Calculated properties

## ordered K0.5Na1.5TeO3 (#147)
SCAN results
remark: doubtful: the cell and its end members may not have kept one structure
mixing enthalpy with respect to P-3 K2TeO3 and P-3 Na2TeO3: 28.44 meV atom⁻¹

## NaKTeO3 (#143)
HSE06 results
remark: doubtful: it includes the strain energy of another functional's geometry
mixing enthalpy with respect to P-3 K2TeO3 and P-3 Na2TeO3: 19.68 meV atom⁻¹